Simulation summary

At the r2SCAN-D4//ωB97X-D3(BJ) level, gaseous ZnEt(OtBu) (name: (tert-butoxo)(ethyl)zinc) (remark: not checked against measurements; the ion is at best metastable) shows an adiabatic electron affinity of -0.01 eV and an anion vertical detachment energy of 0.89 eV. According to r²SCAN, an O atom (bonded to 3 Ga; 3.14 Å from the defect) at an O vacancy (charge +2; the missing O was bonded to 3 Ga; nearest metals Ga at 1.9 Å, Ga at 2.1 Å, Ga at 2.3 Å, Ga at 3.0 Å and Ga at 3.1 Å) in amorphous-phase Ga2O3 (remark: such values missed their lab check; a learned potential made the glass; includes a lasting rearrangement of the glass) has a quadrupole coupling C_Q of ¹⁷O of 6.45 MHz and a field-gradient asymmetry η of 0.16. At the PBEsol on HSE06 geometries level, a vacancy–vacancy defect pair (V_{C}–V_{C}) in 4H-SiC [P63mc] (4H polytype, charge -1, spin 1/2, on the quasi-cubic site of C and the quasi-cubic site of C, about C1 symmetry, nucleus: Si with 2 C at 2.14 to 2.16 Å and 3 Si at 2.33 to 2.45 Å, 3.91 Å from the atom with the most spin) (remark: the isotropic part lacks core polarization) shows an isotropic ²⁹Si hyperfine coupling a of -104 MHz and an axial ²⁹Si hyperfine coupling b (A∥ = a + 2b) of -0.90 MHz. At the HSE06 on r2SCAN+rVV10 geometries level, wurtzite-type AlN containing O at 6.25% of anion sites and charge-balancing cation vacancies at 2.08% of cation sites (stress-free conditions, Al47N45O3 computational cell, concerted polarization reversal of the whole cell via the layered hexagonal geometry) shows a calculated band gap (at the transition state) of 4.7 eV. According to ωB97X-D3(BJ), the SiH3N(CH3)2 + AlCl3 → SiH2ClN(CH3)2 + AlHCl2 ligand-exchange transition state in the gas phase (reaction path with 2S+1 = 1) has a Al-H distance (forming bond) of 1.64 Å and a Al-H Mayer bond order (forming bond) of 0.52. At the B3LYP-D4/C-PCM level, the second transition state in the aqueous cleavage of the Si-Ge bond of Si(OSiH3)3-GeH3 (a cluster model of SiGe under its native oxide) by HF (3 further explicit waters, etchant at 1 mol/L, associative path; at this point: Si-Ge breaks) shows a Si-Ge distance (bond to the leaving group) of 2.935 Å and a magnitude of the imaginary frequency of 89 cm-1. At the harmonic transition-state theory on optB88-vdW//rev-vdW-DF2 level, H2O_ads + O_ads → 2 OH_ads on the (321) surface of molybdenum (remark: the same calculation in rev-vdW-DF2 missed its lab check on barriers; no saddle, as the path falls straight to the products) shows a log10 of the forward rate constant in s⁻¹ (200 °C, per site at unit coverages) of 12.7, a log10 of the forward rate constant in s⁻¹ (300 °C, per site at unit coverages) of 12.5, a log10 of the forward rate constant in s⁻¹ (400 °C, per site at unit coverages) of 12.3 and a log10 of the backward rate constant in s⁻¹ (300 °C, per site at unit coverages) of 4.3. According to PBE0-D3(BJ)/SMD//B3LYP-D4, the cleavage of the Ge–Sn bond by aqueous HF2⁻ in the GeF3-SnH3 cluster model of GeSn (with 3 extra explicit water molecules and 1 M etchant, via an associative route) (remark: this method missed its lab check) has a Gibbs energy of the reactant complex relative to the separated reactants (25 °C) of 33.2 kJ/mol, a Gibbs energy of the first transition state relative to the separated reactants (Ge-F forms and H transfer, 25 °C) of 32.4 kJ/mol, a Gibbs energy of the first intermediate relative to the separated reactants (adduct, 25 °C) of 8.3 kJ/mol, a Gibbs energy of the second transition state relative to the separated reactants (Ge-F forms and H transfer, 25 °C) of 30.7 kJ/mol, a Gibbs energy of the second intermediate relative to the separated reactants (adduct, 25 °C) of 27.0 kJ/mol and a Gibbs energy of the third transition state relative to the separated reactants (Ge-Sn breaks, 25 °C) of 113.5 kJ/mol. At the harmonic transition-state theory on r2SCAN+rVV10//rev-vdW-DF2 level, the reaction Ti(N(CH3)2)3* → Ti(N(CH3)2)2* + N(CH3)2* on N/Ti-terminated TiN(100) (remark: the same calculation in rev-vdW-DF2 missed its lab check on barriers) shows a log10 of the forward rate constant in s⁻¹ (200 °C) of -3.3, a log10 of the forward rate constant in s⁻¹ (300 °C) of -0.3, a log10 of the forward rate constant in s⁻¹ (400 °C) of 1.7 and a log10 of the backward rate constant in s⁻¹ (300 °C, per site at unit coverages) of 3.9. At the r²SCAN level, an O atom (bonded to 2 In and 1 Ga; 3.74 Å from the defect) at interstitial H (charge +1; as a hydroxyl; nearest metals In at 2.3 Å, Zn at 2.4 Å, Zn at 2.4 Å, Ga at 2.7 Å and In at 2.8 Å) in amorphous InGaZnO4 generated with a cooling rate of 3 K/ps (remark: not checked against measurements; a learned potential made the glass; includes a lasting rearrangement of the glass; without the cell's charged background, about 0.2 eV higher per unit of positive charge; with the core hole its sign may differ) shows an initial-state O 1s binding-energy shift (relative to its element's mean in the defect-free film) of -0.49 eV and an initial-state O 1s binding-energy shift (relative to the same atom without the defect) of 0.15 eV. At the transition-state theory on optB88-vdW//r2SCAN+rVV10 level, bis(ethylcyclopentadienyl)ruthenium adsorbed on a full inhibitor layer of butylphosphonic acid (bound by BuPO3H2 + OH* → PC4H10O3* + H2O; 5.4 per nm²) on OH-terminated amorphous Al2O3 (7.2 OH nm⁻²) (cell footprint 1.11 nm²) (remark: not checked against measurements; one patch of a glass that a learned potential made; the reference layer relaxed to a lower form; the slab has a lower form; with estimated vibrations) shows a Arrhenius activation energy of molecular desorption (250 °C) of 0.88 eV, a log10 of the rate constant of molecular desorption in s⁻¹ (150 °C) of 7.8, a log10 of the rate constant of molecular desorption in s⁻¹ (250 °C) of 9.8 and a log10 of the rate constant of molecular desorption in s⁻¹ (350 °C) of 11.1. According to DD-RSH-CAM, F incorporated on the As sublattice in GaAs (remark: spin-orbit coupling matters here, and is left out) has a transition level above valence band (+2/0) of 0.47 eV and a transition level below conduction band (+2/0) of 1.10 eV. According to optB88-vdW//rev-vdW-DF2, Al(CH3)2Cl(ads) + TiBr4(ads) → Al(CH3)2BrCl(ads) + TiBr3(ads) on Al-terminated γ-TiAl(110) (remark: this method puts whole depositions too far uphill) has a reaction energy (each species adsorbed separately) of 0.25 eV. According to RPBE//rev-vdW-DF2, CH3C(CH3)CH3(a) → CH3C(CH2)CH3(a) + H(a) on the Ru(10-15) facet (remark: not checked against measurements) has a reaction energy (each species adsorbed separately) of -0.71 eV. According to LDA on r2SCAN+rVV10 geometries, a free-standing (111) film of 5 cation layers cut from rhombohedral (R3) HfO2 (indexed on a 5.1 × 5.1 × 5.1 Å cell, with 2 H2O taken up on each face per 44 Å² cell, faces named by its polarization as cut) (remark: not checked against measurements; the film left that phase as it relaxed, and what it became depends on the search) has an excess energy per surface area (mean of both faces, relative to the crystal and free H2O at 0 K) of -0.028 J/m² and an energy relative to the bulk monoclinic (P21/c) phase and free H2O at 0 K of 175.2 meV per cation. At the HSE06 on r2SCAN+rVV10 geometries level, orthorhombic Pca2_1 HfO2 with Y and Ce on 12.5% and 6.25% of the cation sites and compensating V_O on 3.12% of the O sites (unstressed, one Hf26Y4Ce2O62 SQS, uniform polarization inversion, SA-type oxygen displacement across the cation planes, Pbcm structure on the path) (remark: the polar phase is strongly distorted) shows a calculated band gap (at the transition state) of 3.5 eV. At the RPBE//r2SCAN+rVV10 level, the reaction Hf(NMe2)* + 3 F* → Hf vacancy + HfF3(NMe2)(g) at a top Hf atom (originally bonded to 6 F) on HfF4 (100) surface (simulation cell with a 1.52 nm² cross-section parallel to the surface) (remark: not checked against measurements) shows a desorption energy of the etch product of 0.80 eV. At the LAK on r2SCAN geometries level, ZnO (P63mc) with Ge on 1.39% of the Zn sites (5.9×10²⁰ cm⁻³) (periodic array of neutral dopants, at the undoped r2SCAN lattice, no spin-orbit coupling) (remark: not checked against measurements) shows a Fermi level above the conduction band edge (undoped host with as many electrons in jellium) of 1.185 eV. According to optB88-vdW//rev-vdW-DF2, CHCHCCCHCHC(ads) → CCHCHC(ads) + CHCHC(ads) on Ir(211) (remark: not checked against measurements) has a reaction energy (each species adsorbed separately) of -0.64 eV. According to r²SCAN, cobalt at the [1-10] tilt Σ11 (332) symmetric coincidence-site-lattice grain boundary in FCC Cu (Γ = 1/1.20 atoms/nm²) (remark: only its sign was checked against measurements) has a Rice-Wang change in the work of separation per solute atom (negative if embrittling) (solute at its most stable site on either fracture surface) of 0.00 eV and a change in the work of separation per area (solute at its most stable site on either fracture surface) of 0.00 J/m². According to transition-state theory on HSE06-D3(BJ)//r2SCAN+rVV10, the reaction Si (second layer) + Ge (top layer) → Si (top layer) + Ge (second layer) (direct exchange between the top two layers; the two bonded atoms swap places directly, with no adatom or vacancy to help) on clean Ge(001)-(2×1) surface (cell cross-section 2.56 nm² parallel to the surface) (remark: not checked against measurements) has a log10 of the rate constant of crossing the barrier in s⁻¹ (300 °C) of -2.6, a log10 of the rate constant of crossing the barrier in s⁻¹ (400 °C) of -0.2 and a log10 of the rate constant of crossing the barrier in s⁻¹ (500 °C) of 1.6. At the DD-r2SCAN level, In on Si's site next to a vacancy of Si in diamond cubic Si [Fd-3m] (net spin 0 μB at charge +1 and 1 μB at charge 0) (remark: it has rearranged away from the named sites) shows a mass-weighted displacement ΔQ between the charge states (+1/0) of 0.67 amu^½ Å and a largest displacement of an atom between the charge states (+1/0) of 0.03 Å. At the r²SCAN level, a free-standing (111) slab, 0.73 nm thick, of W [Im-3m] (number of atomic layers N = 8) (remark: magnetic here, unlike the bulk, perhaps spuriously; functionals differ widely on its moments) shows a density of states at the Fermi level of 0.629 states/(eV atom). At the unimolecular rate theory on ωB97M-V//PBE0-D3(BJ) level, gaseous Ir(EtCp)(chd) (10 Pa in 100 Pa of N2, chd: 1,3-cyclohexadiene) (remark: this method missed its lab check on main-group rates; faster routes may be missing) shows a log10 of an upper bound on the total one-step unimolecular decomposition rate in s⁻¹ (100 °C) of -29.0, a log10 of an upper bound on the total one-step unimolecular decomposition rate in s⁻¹ (200 °C) of -18.7, a log10 of an upper bound on the total one-step unimolecular decomposition rate in s⁻¹ (300 °C) of -12.1, a log10 of an upper bound on the total one-step unimolecular decomposition rate in s⁻¹ (400 °C) of -7.4 and a temperature at which an upper bound on the total one-step unimolecular decomposition rate reaches 0.01 s⁻¹ of 570 °C. According to rev-vdW-DF2//r2SCAN+rVV10, HfCl4 adsorbed on a full inhibitor layer of pivalic acid (bound by tBuCOOH + OH* → C5H9O2* + H2O; 2.8 per nm²), less one molecule per cell, on OH-terminated amorphous SiO2 (4.1 OH nm⁻²) (cell footprint 1.45 nm²) (remark: not checked against measurements; one patch of a glass that a learned potential made; the slab has a lower form) has a molecular adsorption energy (negative if bound) of -0.96 eV. According to r²SCAN, an ordered alloy formed by replacing 1 out of every 6 Al atoms with Ga in AlN [P63mc] (hexagonal wurtzite, P31m-symmetric Al5GaN6 cell with no net charge, shear deformation in the (10-10)[-12-10] system, otherwise stress-free) has a volume change (at 21% shear strain) of -1.8 %, a volume change (at 24.5% shear strain) of -2.8 %, a volume change (at 26.2% shear strain) of -3.3 % and a volume change (at 28% shear strain) of -4.0 %. At the r2SCAN+rVV10 level, monoclinic P21/c ZrO2 with 6.25% Al substitution on the cation sublattice and, on the O sublattice, 1.56% charge-compensating plus 1.56% uncompensated vacancies (fully relaxed, single Zr30Al2O62 SQS) shows an effective coordination number of Al of 5.2, a mean bond length of Al of 1.916 Å, an effective coordination number of Zr of 6.4, a mean bond length of Zr of 2.133 Å, an effective coordination number of O of 3.3 and a mean bond length of O of 2.117 Å. At the r²SCAN level, an O atom (bonded to 2 In and 1 Ga; 2.69 Å from the defect) at interstitial H (charge -1; as H on metal; nearest metals Ga at 1.6 Å, Ga at 2.1 Å, Zn at 2.9 Å, Ga at 3.2 Å and Ga at 3.2 Å) in amorphous In-Ga-Zn-O (In:Ga:Zn = 2:1:2) (remark: not checked against measurements; a learned potential made the glass; usually not the lowest form at this charge; without the cell's charged background, about 0.2 eV higher per unit of positive charge; with the core hole its sign may differ) shows an initial-state O 1s binding-energy shift (relative to its element's mean in the defect-free film) of -0.25 eV and an initial-state O 1s binding-energy shift (relative to the same atom without the defect) of -0.05 eV. According to r2SCAN + spin-orbit coupling + Boltzmann transport with a constant mean free path, Pt2Al [Pmma] (r2SCAN structure, axes b < c < a) (remark: the same calculation in r2SCAN missed its lab check; the mean Hall coefficient's sign depends on the scattering that is assumed) has an ordinary weak-field Hall coefficient at 295 K (negative if electron-like) (field along a) of 10.6 ×10⁻¹⁰ m³/C, an ordinary weak-field Hall coefficient at 295 K (negative if electron-like) (field along b) of 5.04 ×10⁻¹⁰ m³/C, an ordinary weak-field Hall coefficient at 295 K (negative if electron-like) (field along c) of 34.3 ×10⁻¹⁰ m³/C and an ordinary weak-field Hall coefficient at 295 K (negative if electron-like) (averaged over directions) of 16.6 ×10⁻¹⁰ m³/C. At the PBEsol on HSE06 geometries level, N on O's site with added H (charge 0; 1.7 Å into the amorphous InGaZn4O7 from the interface; nearest its centre are H at 0.5 Å, N at 0.5 Å and Zn at 2.0 Å) in a stack of amorphous Al2O3 on an amorphous InGaZn4O7 substrate (remark: atoms' shifts narrowly missed their lab check; one small model of the interface; a lower structure may be missing) shows an initial-state Zn 2p binding-energy shift caused by the defect (one atom 2.0 Å from the defect's centre, the lower in value of 2 sorts there) of 0.09 eV, an initial-state Zn 2p binding-energy shift caused by the defect (one atom 2.0 Å from the defect's centre, the higher in value of 2 sorts there) of 0.35 eV, an initial-state Zn 2p binding-energy shift caused by the defect (one atom 2.2 Å from the defect's centre) of -0.01 eV, an initial-state Zn 2p binding-energy shift caused by the defect (one atom 2.4 Å from the defect's centre) of 0.14 eV, an initial-state O 1s binding-energy shift caused by the defect (one atom 2.5 Å from the defect's centre) of 0.04 eV and an initial-state O 1s binding-energy shift caused by the defect (one atom 2.9 Å from the defect's centre) of -0.11 eV. At the r2SCAN-D4//ωB97X-D3(BJ) level, the gas-phase ligand exchange MoCp2Cl2 + AlH3 → MoHCp2Cl + AlH2Cl (remark: not checked against measurements) shows a reaction enthalpy at 298 K of -120.6 kJ/mol. At the rev-vdW-DF2 level, a 5-layer stack of BN in Ab Ca Bc Ab Ba stacking (stacking listed bottom to top, anions in uppercase) (remark: not checked against measurements) shows a mean electrostatic potential at layer 2's atoms minus layer 1's (from the bottom) of -108.1 mV, a mean electrostatic potential at layer 3's atoms minus layer 2's (from the bottom) of -140.2 mV, a mean electrostatic potential at layer 4's atoms minus layer 3's (from the bottom) of -139.8 mV and a mean electrostatic potential at layer 5's atoms minus layer 4's (from the bottom) of -30.8 mV.